[hybrid DFT (HSE06)] c-Si, pair made of a substitutional Ga atom and an interstitial Fe atom (Ga_Si–Fe_i), charge +1, spin 2, about Cs symmetry, nucleus: Si with 3 Si at 2.35 to 2.40 Å, 1 Ga at 2.49 Å and 1 Fe at 2.62 Å, 2.62 Å from the atom with the most spin, mean of 2 alike (remark: the isotropic part lacks core polarization): ²⁹Si A-tensor principal component of least magnitude = -6.14 MHz, ²⁹Si A-tensor principal component of second-largest magnitude = -6.95 MHz, largest-magnitude principal component of A(²⁹Si) = -15.7 MHz
[hybrid DFT (HSE06)] 4H-SiC, F at the C position (F_C), 4H polytype, charge 0, spin 1/2, on the quasi-cubic site of C, about Cs symmetry, nucleus: Si with 4 C at 1.89 to 1.90 Å, 2.65 Å from the atom with the most spin, mean of 2 alike (remark: the isotropic part lacks core polarization): ²⁹Si A-tensor principal component of least magnitude = -9.92 MHz, ²⁹Si A-tensor principal component of second-largest magnitude = -10.1 MHz, largest-magnitude principal component of A(²⁹Si) = -15.0 MHz